HSE06 on r²SCAN geometries gives an In atom (with a share of the trapped electrons; neighbours O at 2.09, 2.11, 2.22 and 2.33 Å; nearest metal In at 2.86 Å; 2.14 Å from the defect) at an O vacancy (charge 0; the missing O was bonded to 3 In; nearest metals In at 1.9 Å, In at 2.1 Å, In at 2.4 Å, Ga at 3.3 Å and Ga at 3.6 Å) in amorphous InGaZnO4 of low density (4.75 g/cm³) (remark: such values missed their lab check, which had only other elements; a learned potential made the glass; the sign means little, as η is near 1) an indium-115 quadrupolar coupling C_Q of -308 MHz and a quadrupolar asymmetry parameter η_Q of 0.99.
r²SCAN predicts that an In atom (bonded to 4 O; 3.98 Å from the defect) at an O vacancy holding two H (charge 0; as two H on metals; the missing O was bonded to 4 In; nearest metals In at 2.0 Å, In at 2.2 Å, In at 2.3 Å, In at 2.6 Å and In at 3.7 Å) in glassy In2O3 (remark: such values missed their lab check, which had only other elements; a learned potential made the glass; the sign means little, as η is near 1) has an indium-115 quadrupolar coupling C_Q of 90 MHz and a quadrupolar asymmetry parameter η_Q of 0.94.
r²SCAN predicts that an In atom (bonded to 6 O; 2.78 Å from the defect) at interstitial H (charge -1; as a hydroxyl; nearest metals In at 2.6 Å, In at 2.7 Å, In at 2.8 Å, In at 2.8 Å and Zn at 3.1 Å) in amorphous In-Ga-Zn oxide (In:Ga:Zn = 4:2:3) (remark: such values missed their lab check, which had only other elements; a learned potential made the glass; it may ionize in a larger cell; metals trap two of the electrons, and in HSE06 such forms are almost never as stable as charge +1; includes a lasting rearrangement of the glass) has an indium-115 quadrupolar coupling C_Q of 144 MHz and a quadrupolar asymmetry parameter η_Q of 0.61.
HSE06 on r²SCAN geometries predicts that an In atom (bonded to 6 O at 2.07 to 2.38 Å) in amorphous In-Zn oxide (In:Zn = 2:1) (defect-free, quenched sample 2) (remark: such values missed their lab check, which had only other elements; a learned potential made the glass) has an indium-115 quadrupolar coupling C_Q of 149 MHz.
r²SCAN predicts that an In atom (bonded to 6 O; 3.92 Å from the defect) at an O vacancy (charge 0; the missing O was bonded to 2 Ga and 1 Zn; nearest metals Zn at 1.5 Å, Ga at 1.6 Å, Ga at 2.3 Å, Ga at 2.5 Å and Ga at 3.4 Å) in amorphous In-Ga-Zn oxide (In:Ga:Zn = 2:1:1) (remark: such values missed their lab check, which had only other elements; a learned potential made the glass) has an indium-115 quadrupolar coupling C_Q of -172 MHz and a quadrupolar asymmetry parameter η_Q of 0.48.
HSE06 on r²SCAN geometries gives an In atom (bonded to 5 O; to 6 O without the defect; 2.47 Å from the defect) at an O vacancy (charge 0; the missing O was bonded to 1 In, 1 Ga and 1 Zn; nearest metals Zn at 1.5 Å, Ga at 1.6 Å, In at 2.5 Å, Ga at 3.1 Å and Ga at 3.1 Å) in amorphous indium gallium zinc oxide with an atomic ratio of In:Ga:Zn = 1:3:2 (remark: such values missed their lab check, which had only other elements; a learned potential made the glass) an indium-115 quadrupolar coupling C_Q of -191 MHz.
LAK on r²SCAN geometries predicts that an In atom (bonded to 5 O and 1 H; to 5 O without the defect; 2.10 Å from the defect) at interstitial H (charge -1; as H on metal; nearest metals In at 1.9 Å, In at 1.9 Å, In at 2.1 Å, In at 3.0 Å and In at 3.2 Å) in amorphous ternary oxide containing indium and zinc in a mole ratio of 5 to 1 (remark: such values missed their lab check, which had only other elements; a learned potential made the glass; usually not the lowest form at this charge) has an indium-115 quadrupolar coupling C_Q of 179 MHz.
r²SCAN predicts that an In atom (bonded to 5 O at 2.09 to 2.25 Å) in amorphous indium gallium zinc oxide with an atomic ratio of In:Ga:Zn = 3:1:2 (defect-free, quenched sample 5) (remark: such values missed their lab check, which had only other elements; a learned potential made the glass) has an indium-115 quadrupolar coupling C_Q of 176 MHz and a quadrupolar asymmetry parameter η_Q of 0.51.